First-principles data

compound  symmetry  system  method  remark  result
trigonal Sr3CaTa2O9  P-3m1  -  r2SCAN+D3(BJ)  -  electron effective mass m* 0.64 m_0
YSCl  Pmmn  -  r2SCAN meta-GGA  -  theoretical bandgap 3.33 eV
tetragonal TiAuIn2  P4/mmm  -3.6% strain applied along the [001] axis  rev-vdW-DF2  without LO-TO splitting  maximum zone-center phonon frequency (no LO-TO splitting) 221 1/cm
monoclinic Ba3SrAg4Te6  Cm  -  HSE06 hybrid DFT  -  volume per atom 33.1 A^3/atom